First-principles data

Within SCAN, ordered Hf2Sc0.5Ga0.5N (P-6m2, no. 187) is found to have a density of electronic states g(E) within roughly 0.2 eV on either side of the Fermi level of 0.475 states/eV per atom.